DFT results

When a neutral Ge interstitial in Ge3SiO8 [C2] (24-atom cell, from the pure elements) is calculated with GGA-PBE, the defect formation enthalpy ΔH_f is 1.9 eV.
We ran r²SCAN on a neutral vacant Si site in tetragonal ordered Sn₀.₂Si₀.₈C [#82] (30-atom simulation cell) and found that its net spin magnetisation per cell is 2 μB and its highest spin moment of any atom is 0.346 μB.